Mg diffusion along the Σ5(310)[001] STGB in fcc Rh by PBEsol (remark: the same calculation in r2SCAN missed its lab check; may depend on the cell's width) → total activation energy for diffusion along [001] 2.01 eV, change in diffusion activation energy from bulk to boundary (direction of lowest activation energy) -1.91 eV, difference between grain-boundary and bulk activation energies plus segregation energy (lowest-barrier direction) -2.50 eV